1. tetragonal Be4MnN4F [I-4]: r²SCAN+rVV10 highest magnetic moment on any atom 1.65 μ_B, net magnetization 0.29 T, energy gain of the FM state over the most stable alternative spin configuration 9 meV per magnetic atom
2. orthorhombic Li3Mn2P2F [Imm2]: r²SCAN highest magnetic moment on any atom 3.53 μ_B, net magnetization 0.00 T, energy gain of the FM state over the most stable alternative spin configuration -449 meV per magnetic atom
3. CsCrCl3 [C2/c]: r²SCAN highest magnetic moment on any atom 3.39 μ_B, net magnetization 0.00 T, energy gain of the FM state over the most stable alternative spin configuration -47 meV per magnetic atom [observed: CsCrCl3 (phase not stated): ordered moment = 3.2 μB (for Cr, neutron diffraction)]
4. tetragonal LuMnPO [P4/nmm]: r²SCAN highest magnetic moment on any atom 3.50 μ_B, net magnetization 0.00 T, energy gain of the FM state over the most stable alternative spin configuration -426 meV per magnetic atom
5. monoclinic MnSbF8 [C2]: HSE highest magnetic moment on any atom 3.12 μ_B, net magnetization 0.00 T
6. trigonal Ti2In [P-3m1]: r²SCAN highest magnetic moment on any atom 1.36 μ_B, net magnetization 0.17 T, Fermi-level spin polarization magnitude 12 %
7. orthorhombic RbNi4S4 [Cmmm]: r²SCAN+rVV10 (remark: the magnetic order is undecided) highest magnetic moment on any atom 1.07 μ_B, net magnetization 0.00 T, Fermi-level spin polarization magnitude 0.0 %, energy gain of the FM state over the most stable alternative spin configuration -3 meV per magnetic atom
8. tetragonal Ba4FeO5 [P4/nmm]: r²SCAN+U highest magnetic moment on any atom 3.24 μ_B, net magnetization 0.00 T, energy gain of the FM state over the most stable alternative spin configuration -52.9 meV per magnetic atom
9. trirutile-type LiV2F6: GGA-PBE highest magnetic moment on any atom 1.89 μ_B, net magnetization 0.56 T, Fermi-level spin polarization magnitude 100 %, energy gain of the FM state over the most stable alternative spin configuration 7 meV per magnetic atom
10. tetragonal YSc2Fe6 [I4_1/amd]: r²SCAN highest magnetic moment on any atom 2.53 μ_B, net magnetization 0.90 T, Fermi-level spin polarization magnitude 59 %, energy gain of the FM state over the most stable alternative spin configuration 53 meV per magnetic atom
11. orthorhombic Cu2MnSiSe4 [Pmn2_1]: r²SCAN highest magnetic moment on any atom 4.27 μ_B, net magnetization 0.00 T, energy gain of the FM state over the most stable alternative spin configuration -6 meV per magnetic atom
12. CsFeF4 [P4/mmm]: r²SCAN+U highest magnetic moment on any atom 4.03 μ_B, net magnetization 0.00 T, energy gain of the FM state over the most stable alternative spin configuration -107 meV per magnetic atom
13. Mn2O3(OH) [C2/m]: r²SCAN+U highest magnetic moment on any atom 3.26 μ_B, net magnetization 0.00 T, energy gain of the FM state over the most stable alternative spin configuration -27 meV per magnetic atom
14. tetragonal TaMnNi2 [I-4m2]: GGA-PBE highest magnetic moment on any atom 2.67 μ_B, net magnetization 0.69 T, Fermi-level spin polarization magnitude 58 %, energy gain of the FM state over the most stable alternative spin configuration 60 meV per magnetic atom
15. tetragonal Ba3Mn5O8 [P-4]: r²SCAN+U highest magnetic moment on any atom 4.08 μ_B, net magnetization 0.22 T, energy gain of the FM state over the most stable alternative spin configuration -87 meV per magnetic atom
16. monoclinic La2MgCoO6 [C2]: r²SCAN+U highest magnetic moment on any atom 2.95 μ_B, net magnetization 0.00 T, energy gain of the FM state over the most stable alternative spin configuration -12 meV per magnetic atom
17. rhombohedral LiMnWCl6 [R3]: r²SCAN+U (remark: the magnetic order is undecided) highest magnetic moment on any atom 4.49 μ_B, net magnetization 0.11 T, energy gain of the FM state over the most stable alternative spin configuration -4.5 meV per magnetic atom
18. rhombohedral VMnNi2Sb2 [R3m]: r²SCAN+rVV10 highest magnetic moment on any atom 3.93 μ_B, net magnetization 0.70 T, Fermi-level spin polarization magnitude 98 %, energy gain of the FM state over the most stable alternative spin configuration 60 meV per magnetic atom
19. cubic CoInF3 [Pm-3m]: r²SCAN+U (remark: the magnetic order is undecided) highest magnetic moment on any atom 2.65 μ_B, net magnetization 0.00 T
20. ScTiFe3Al [P63mc]: r²SCAN highest magnetic moment on any atom 2.27 μ_B, net magnetization 0.52 T, Fermi-level spin polarization magnitude 32 %
21. monoclinic Cr2OCl2 [C2/c]: r²SCAN+U highest magnetic moment on any atom 3.08 μ_B, net magnetization 0.00 T, energy gain of the FM state over the most stable alternative spin configuration -65 meV per magnetic atom
22. monoclinic NaLiFe2F6 [Pc]: r²SCAN highest magnetic moment on any atom 3.41 μ_B, net magnetization 0.00 T, energy gain of the FM state over the most stable alternative spin configuration -31 meV per magnetic atom
23. orthorhombic V6Cr3B2C7 [Amm2]: GGA-PBE highest magnetic moment on any atom 0.77 μ_B, net magnetization 0.00 T, Fermi-level spin polarization magnitude 0.0 %, energy gain of the FM state over the most stable alternative spin configuration -41 meV per magnetic atom
24. monoclinic MoCl3 [C2/c]: r²SCAN+rVV10 highest magnetic moment on any atom 1.63 μ_B, net magnetization 0.00 T, energy gain of the FM state over the most stable alternative spin configuration -210 meV per magnetic atom
25. Ni4MnO5 [R-3m]: HSE highest magnetic moment on any atom 4.19 μ_B, net magnetization 0.00 T, energy gain of the FM state over the most stable alternative spin configuration -102 meV per magnetic atom
26. Mn2Al3Si [C2]: GGA-PBE highest magnetic moment on any atom 0.72 μ_B, net magnetization 0.15 T, Fermi-level spin polarization magnitude 100 %, energy gain of the FM state over the most stable alternative spin configuration 3 meV per magnetic atom
27. CeNiGa2 [Cmmm]: r²SCAN highest magnetic moment on any atom 0.79 μ_B, net magnetization 0.00 T, Fermi-level spin polarization magnitude 0.0 %, energy gain of the FM state over the most stable alternative spin configuration -4 meV per magnetic atom
28. monoclinic Li3Ni2RuO6 [C2/m]: r²SCAN (remark: the magnetic order is undecided) highest magnetic moment on any atom 1.54 μ_B, net magnetization 0.00 T, energy gain of the FM state over the most stable alternative spin configuration -40 meV per magnetic atom
29. Ti6HCl12 [R-3]: r²SCAN+rVV10 (remark: the magnetic order is undecided) highest magnetic moment on any atom 0.34 μ_B, net magnetization 0.03 T
30. hexagonal Co3Ru [P6_3/mmc]: r²SCAN highest magnetic moment on any atom 1.94 μ_B, net magnetization 1.63 T, Fermi-level spin polarization magnitude 32 %, energy gain of the FM state over the most stable alternative spin configuration 19 meV per magnetic atom
31. orthorhombic Cs4Ni3IrO8 [Amm2]: r²SCAN (remark: the magnetic order is undecided) highest magnetic moment on any atom 1.13 μ_B, net magnetization 0.03 T, energy gain of the FM state over the most stable alternative spin configuration -3 meV per magnetic atom
32. GdRuSiH [P4/nmm]: r²SCAN highest magnetic moment on any atom 6.92 μ_B, net magnetization 1.36 T, Fermi-level spin polarization magnitude 4 %, energy gain of the FM state over the most stable alternative spin configuration 4 meV per magnetic atom